Calculated properties

1. wurtzite gallium mononitride, tin-iron pair (Sn_{Ga}–Fe_{Ga}), charge 0, spin 2, about Cs symmetry, nucleus: Ga with 4 N at 1.92 to 1.96 Å, 3.08 Å from the atom with the most spin, mean of 2 alike: DD-PBE0 on HSE06 geometries ⁶⁹Ga quadrupole coupling constant -7.38 MHz, Voronoi spin population of the atom 0.006 electrons
2. fluorinated (-111) surface of monoclinic HfO2 with 18.3 F atoms per nm², C atom (bonded to 3 H and O) of intact adsorbed SiMe3(OMe), 0.76 nm⁻² coverage: r2SCAN ΔSCF on r2SCAN+rVV10 geometries (remark: its lab check passed, but had no case like this; the surface is metastable, as it has a lower form; a bond of the surface opens) BE(C 1s) relative to E_vac of the surface prior to adsorption (single-line experimental calibration) 293.46 eV
3. polar orthorhombic (Pca21) HfO2 with Gd on 12.5% of the cation sites and compensating vacancies on 3.12% of the O sites, clamped to the polar phase's (001) plane at +2% biaxial strain, in its own lowest orientation, one quasi-random Hf28Gd4O62 cell: HSE06 on r2SCAN+rVV10 geometries (remark: not checked against measurements) relative energy with respect to the ferroelectric Pca2_1 film -11.8 meV per formula unit
4. lithium metatantalate in #161, LiNbO3 structure, (11-20) biaxial tension, equal in-plane strains, zero out-of-plane normal stress: r2SCAN meta-GGA (remark: past the first instability in r2SCAN) stored elastic energy when biaxially strained by 16.5% 288.1 meV/atom, stored elastic energy when biaxially strained by 17% 299.7 meV/atom, stored elastic energy when biaxially strained by 18% 320.4 meV/atom
5. bare (-111) surface of monoclinic ZrO2, surface Zr atom (bonded to 5 O, and to O of the adsorbate; 1.1 Å below the adsorbate-free surface's top heavy atom) beside intact adsorbed CF3COOH, 0.75 nm⁻² coverage: PBEsol ΔSCF on r2SCAN+rVV10 geometries (remark: its lab check passed, but had no case like this; at best metastable, as a reacted form is lower; a bond of the surface opens; less sure for a transition metal in a compound) ΔEB(Zr 3d5/2) relative to the substrate line -0.06 eV
6. β-Si3N4(0001) with 6.0 F and 6.0 NH per nm², etch step (*N)SiF3 + H2O(g) → *NH + SiF3(OH)(g) (H2O breaking the last Si-N back bond; once the site has reacted with 2 HF), 1.50 nm² cell: transition-state theory on RPBE//r2SCAN+rVV10 (remark: r2SCAN+rVV10 missed its lab check on barriers) log10(r/s⁻¹) for barrier crossing per vacant site from the gas at 1 Torr and 25 °C -20.4, log10(r/s⁻¹) for barrier crossing per vacant site from the gas at 1 Torr and 250 °C -10.9, log10(r/s⁻¹) for barrier crossing per vacant site from the gas at 1 Torr and 600 °C -5.7
7. product complex of the gas-phase ligand exchange RuF5 + SiH3N(CH3)2 → Ru(N(CH3)2)F4 + SiH3F, quartet electronic state: PBE0-D3(BJ)//ωB97X-D3(BJ) (remark: not checked against measurements) enthalpy at 298 K with respect to the infinitely separated reactants -228.3 kJ/mol
8. polar orthorhombic (Pca21) Hf0.5Zr0.5O2 with Ca on 6.25% of the cation sites and compensating vacancies on 3.12% of the O sites, clamped to the polar phase's (111) plane at -2% biaxial strain, in its own lowest orientation, one quasi-random Hf15Zr15Ca2O62 cell: GGA-PBEsol (remark: not checked against measurements) smallest pseudocubic lattice constant 5.008 Å, pseudocubic lattice parameter bpc, with apc ≤ bpc ≤ cpc 5.073 Å, length of the longest pseudocubic cell edge 5.203 Å
9. amorphous SiOₓ with x = 1.75 (modelled as Si40O70), reaction Si-O + H2 → Si-H + H-O of one molecule with one Si-O bond, mean over 3 typical bonds: r2SCAN+rVV10 (remark: this method missed its lab check on reaction energies; the glass is a bond-switching model) reaction energy relative to the gas-phase molecule and the pristine glass (negative = exothermic) 1.72 eV
10. homogeneous gas-phase protolytic reaction between Hf(CH3O)4 and CH3SH producing Hf(CH3O)3(CH3S) and CH3OH: transition-state theory with Eckart tunneling on ωB97M-V//ωB97X-D3(BJ) (remark: this method missed its lab check on rates) base-10 logarithm of the limiting high-pressure rate constant k∞ in cm³ molecule⁻¹ s⁻¹ at 100 °C -17.1, base-10 logarithm of the limiting high-pressure rate constant k∞ in cm³ molecule⁻¹ s⁻¹ at 200 °C -16.4, base-10 logarithm of the limiting high-pressure rate constant k∞ in cm³ molecule⁻¹ s⁻¹ at 300 °C -15.9, base-10 logarithm of the limiting high-pressure rate constant k∞ in cm³ molecule⁻¹ s⁻¹ at 400 °C -15.6
11. (101)-oriented alpha-cristobalite SiO2 with 4.9 Q3 Si-OH surface sites per nm², those unreacted O-H bonds that were held in place (5 per cell) around the step O-Hf(OMe)3* → O-HfH(OMe)2* + H2C=O (earlier: Hf(OMe)4 monomer binds at O-H and loses OMe as MeOH), cell area 1.6 nm²: finite-field PBEsol (remark: not checked against measurements; another conformer than in r2SCAN+rVV10; the product may have lower forms; each bond is taken as a local mode) total infrared stretching intensity after the reaction step, polarised perpendicular to the surface 252 km/mol
12. Al(100) slab, initially bare, with N surface coverage of 12.6 atoms per square nanometre, 1.27 nm² surface cell: rev-vdW-DF2//r2SCAN+rVV10 (remark: a rebuilt layer, which a real surface needn't reach; r2SCAN+rVV10 missed its lab check on level shifts) work function Φ 3.77 eV, modification-induced work function change, ΔΦ -0.67 eV
13. boron monoarsenide in #216, pure shear stress on the (110) plane in the [001] direction: r2SCAN meta-GGA (remark: this method missed its lab check) theoretical shear strength at the first true-stress peak 30.0 GPa, ideal-strength-to-shear-modulus ratio 0.191
14. reaction RhO(MeCp)* → Rh(MeCp)* + O* on Rh(211): harmonic transition-state theory on rev-vdW-DF2 (remark: this method missed its lab check on barriers; an adsorbate's ring lies on the surface, and has nearly left its metal) common logarithm of the rate constant of the back reaction in s⁻¹ per site, at 300 °C and unit coverages 7.8
15. Al(C2H5) adsorbate on the Al/Ru-terminated RuAl(110) facet: r2SCAN+rVV10//rev-vdW-DF2 (remark: the same calculation in rev-vdW-DF2 missed its lab check; the slab's lower magnetic state isn't used) formation energy relative to Al(s), CH4(g) and H2(g) -0.18 eV
16. Ir(111) surface with a 1/4 ML (2×2) oxygen overlayer in fcc hollow sites, Cl atom (bonded to Mo; one of 2 alike) of intact adsorbed MoOCl4, 0.98 nm⁻² coverage: PBEsol ΔSCF on r2SCAN+rVV10 geometries (remark: not checked against measurements; at best metastable, as a reacted form is lower) Cl 2p3/2 binding energy shift relative to Cl bonded to Mo in gas-phase MoOCl4 (work function of the adsorbate-free surface added) -2.61 eV
17. niobium trialuminide in #139, substitutional silver impurity at the niobium site, chemical potentials bounded by the elemental phases or spontaneous vacancy formation, competing compounds not considered: optB86b-vdW on r2SCAN geometries (remark: not checked against measurements) dissolution energy of Ag from bulk Ag (Nb-rich) 2.38 eV, dissolution energy of Ag from bulk Ag (Al-rich) 0.70 eV
18. Ni(tmeda)Cl2 adsorbed on Al-terminated NiAl(100), tmeda: tetramethylethylenediamine: detailed balance with unit sticking on RPBE//rev-vdW-DF2 (remark: the same calculation in rev-vdW-DF2 missed its lab check on binding energies; may be bound too weakly, as this method favours another spin; some starts fell apart, so it may be short-lived) log10 of the desorption rate constant in s⁻¹ at 200 °C -16.9, log10 of the desorption rate constant in s⁻¹ at 300 °C -10.9, log10 of the desorption rate constant in s⁻¹ at 400 °C -6.7
19. bare zinc-blende ZnS(110), recoil ejection of S from the surface, S bonded to 4 Zn atoms of the slab and 2.05 Å lower than the highest atom, initial velocity along the outward normal, 1.22 nm² supercell, T = 0 K: r2SCAN molecular dynamics (remark: not checked against measurements; it probably has to squeeze past another atom; from the kinematics of one elastic head-on hit from behind, so not a sputtering threshold) lowest helium-ion bombardment energy capable of producing the threshold recoil 25.2 eV, lowest neon-ion bombardment energy capable of producing the threshold recoil 10.5 eV, lowest argon-ion bombardment energy capable of producing the threshold recoil 10.1 eV, lowest krypton-ion bombardment energy capable of producing the threshold recoil 12.4 eV, lowest xenon-ion bombardment energy capable of producing the threshold recoil 15.7 eV, critical electron-beam energy for recoil ejection 129 keV
20. amorphous InGaZnO4 with 6.9 OH/nm², band of the antisymmetric C-H stretch of CH3 bonded to C (6 modes per cell) at the reacting site before the step O-SiH2(NHtBu)* + H2O → O-SiH2(OH)* + tBuNH2 (earlier: SiH2(NHtBu)2 binds at O-H and loses NHtBu as tBuNH2), cell area 1.2 nm²: GGA-PBEsol (remark: not checked against measurements; one small patch, and a learned potential made the glass) surface-normal component of the infrared intensity per cell 30 km/mol
21. pre-reaction complex of the gas-phase ligand exchange SiBr4 + AlI3 → SiBr3I + AlBrI2, singlet spin state: r2SCAN-D4//ωB97X-D3(BJ) (remark: not checked against measurements) enthalpy at 298 K with respect to the infinitely separated reactants -18.5 kJ/mol
22. Si dangling bond bonded to two Si atoms and one Ge atom near the interface of a HfO2/SiO2 gate stack on strained Si0.75Ge0.25(001), Si0.75Ge0.25 at the in-plane lattice constant of Si, 0.4 Å into the Si0.75Ge0.25 from interface 1, the upper (001) face of Si0.75Ge0.25 against SiO2, total charge 0, reaction: Si-H + H′2 → Si-H′ + HH′: r2SCAN meta-GGA (remark: one path at one site in one model; more than one step, with one saddle converged; only H's modes are counted; the same calculation in HSE06 missed its lab check) ΔE_ZPE‡ (forward, H) -0.089 eV, zero-point energy of the transition state minus that of the reactant state, with deuterium -0.063 eV, ΔZPE‡_rev (H) -0.041 eV, ΔZPE of the reverse barrier with deuterium -0.029 eV, ΔZPE of reaction for H -0.048 eV, ΔE_ZPE (reaction, D) -0.034 eV
23. aqueous Ti-O scission with H2O2 as the etching species (no O-O cleavage, Ti(OH)3-OTi(OH)3 cluster for TiO2), 3 additional explicit waters, etchant concentration 1 mol/L, via initial coordination of the entering group to the metal: ωB97M-V/C-PCM//B3LYP-D4 (remark: this method missed its lab check; includes the metal's uptake of water; the metal may hold too few waters; forms with a further bridge, which can be much lower, were left out) relative Gibbs energy of the pre-reactive complex (25 °C, separated reactants as zero) -6.1 kJ/mol, Gibbs free energy of the first transition state (Ti-O bond formation) relative to the separated reactants at 25 °C -6.5 kJ/mol, ΔG of the first intermediate (bond unbroken, new non-aqua ligand on the metal) vs. separated reactants at 25 °C -14.5 kJ/mol, Gibbs free energy change from the isolated reactants to the second transition state (hydrogen transfer) at 25 °C -3.0 kJ/mol, Gibbs free energy of the second intermediate (bond intact, new non-water ligand on the metal) relative to the separated reactants at 25 °C -30.2 kJ/mol, Gibbs free energy change at 25 °C from the isolated reactants to the third transition state (transfer of hydrogen) -28.1 kJ/mol
24. Ta_Al substitution at the CSL Σ5 (310)[001] symmetric tilt boundary in θ CuAl2, Γ = 1/0.91 atoms/nm²: RPBE (remark: not checked against measurements) solute-induced change in the work of separation per solute atom in the Rice-Wang model, solute staying where cleavage leaves it (negative = embrittling) 0.50 eV
25. amorphous GaZnO_x (Ga/Zn = 1/2), O atom (bonded to 4 Zn; 2.73 Å from the defect) at an O vacancy holding two H (charge 0; as two H on metals; the missing O was bonded to 1 Ga and 3 Zn; nearest metals Ga at 1.8 Å, Zn at 2.1 Å, Zn at 2.2 Å, Zn at 3.1 Å and Zn at 3.2 Å): LAK on r2SCAN geometries (remark: such values missed their lab check; a learned potential made the glass; includes a lasting rearrangement of the glass) ¹⁷O NMR quadrupolar coupling parameter C_Q -2.30 MHz
26. amorphous In-Ga-Zn oxide (In:Ga:Zn = 1:1:2), In atom (bonded to 5 O; to 6 O without the defect; 2.44 Å from the defect) at an O vacancy (charge 0; the missing O was bonded to 2 In and 2 Zn; nearest metals Zn at 1.6 Å, In at 1.9 Å, In at 2.4 Å, Zn at 2.6 Å and Ga at 3.3 Å): r2SCAN meta-GGA (remark: such values missed their lab check, which had only other elements; a learned potential made the glass) QCC C_Q for In-115 141 MHz, asymmetry parameter η of the electric field gradient tensor 0.26
27. polar orthorhombic (Pca21) HfO2 with Y on 6.25% of the cation sites and W on 3.12% of the cation sites, stress-free, one quasi-random Hf29Y2WO64 cell, uniform polarization reversal with oxygen crossing the cation planes, through Pbcm: DFT-LDA (remark: the same calculation in r2SCAN+rVV10 missed its lab check; real films switch at far lower fields) intrinsic Ec from the steepest slope of the path (forward) 18.9 MV/cm, intrinsic switching field from the maximum slope of the energy path, backward 19.0 MV/cm
28. gaseous RuH(CO), name: carbonylhydridoruthenium: G0W0@ωB97X-D3(BJ)//ωB97X-D3(BJ) (remark: not checked against measurements) binding energy of occupied level 1, counted from the highest, with levels of like energy grouped 7.9 eV, binding energy of occupied level 2, counted from the highest, with levels of like energy grouped 8.4 eV, binding energy of occupied level 3, counted from the highest, with levels of like energy grouped 8.4 eV, binding energy of occupied level 4, counted from the highest, with levels of like energy grouped 8.7 eV, binding energy of occupied level 5, counted from the highest, with levels of like energy grouped 9.1 eV, binding energy of occupied level 6, counted from the highest, with levels of like energy grouped 11.1 eV
29. Si2H6* → 2 SiH3* on Si-terminated NbSi2(10-12) with 13.7 nm⁻² of preadsorbed Si, surface cell area 1.53 nm²: RPBE//rev-vdW-DF2 (remark: the layer has a lower arrangement that the search missed; it binds differently on the clean surface; the clean surface's value is doubtful) ΔEa,app (covered − clean), with gas-phase reference states 1.25 eV
30. amorphous InZnO_x (In/Zn = 2/1), O atom (bonded to 2 In and 2 Zn at 1.99 to 2.26 Å), pristine, quenched model 3: LAK on r2SCAN geometries (remark: such values missed their lab check; a learned potential made the glass) ¹⁷O NMR quadrupolar coupling parameter C_Q 1.19 MHz
31. alpha-arsenic(III) selenide, substitutional germanium impurity at the selenium site, 4e site, 2 × As at avg. 2.43 Å, all Δμ = 0 vs. the pure elements: HSE06 hybrid DFT (remark: not checked against measurements) E_f(q = +4, EF = E_VBM) 0.51 eV
32. pristine (100) facet of Cu, ordered monolayer of the carboxylic acid C12H25NO2 (R-COOH → RCOO* + ½ H2, R = 11-aminoundecyl): r2SCAN+rVV10 on rev-vdW-DF2 geometries (remark: not checked against measurements; a small difference, which magnifies errors) ΔE_rxn per additional molecule for a coverage change from 3.94 to 4.51 nm⁻² (exothermic if negative) -1.7 eV, ΔE_rxn per additional molecule for a coverage change from 4.51 to 5.26 nm⁻² (exothermic if negative) -2.7 eV